Within EAM (force field), cubic ZrAuAl in No. 216 (biaxially strained by +1% in the (001) plane) is found to have an E_strain of 0.040 meV/atom and a mean in-plane stress σ∥ (positive = tensile) of 0.069 GPa. Within WC, NaLiZnO2 in P3m1 is found to have an E_f of -1.57 eV per atom. Within PBEsol, tetragonal Sr₂BiH₂ in No. 139 (cell parameters taken from Sr₂BiF₂) (remark: without LO-TO splitting) is found to have a top zone-centre optical mode of 897 cm^-1. tetragonal BaAu₂Sn₂ in No. 139 (+4.5% [110]/[001] shear strain) was studied in optB88-vdW, where its electronic DOS in a window of about ±0.2 eV centered on the Fermi energy equals 0.488 states/eV per atom, its E_strain equals 3.970 meV/atom and its shearing stress (τ) equals 1.075 GPa.